Calculated properties

Formula & Symmetry & System & Method & Remark & ⁹¹Zr principal hyperfine coupling constant of smallest magnitude [MHz] & Intermediate-magnitude principal value of the ⁹¹Zr hyperfine tensor [MHz] & ⁹¹Zr principal hyperfine coupling constant of largest magnitude [MHz] \\
\hline
monoclinic ZrO2 & P21/c & vacancy of O next to interstitial H, charge -2, spin 1/2, on the O site with 4 Zr at a mean 2.21 Å, about C1 symmetry, nucleus: Zr with 6 O at 2.11 to 2.29 Å, with the most spin & HSE06 hybrid DFT & hardly checked against measurements for such a metal; much of the isotropic part may be the PAW potential's error; the isotropic part is numerically unsure by about 3 MHz; the orbital term is left out, and may be large; the isotropic part lacks core polarization & 17.7 & 26.2 & 45.0 \\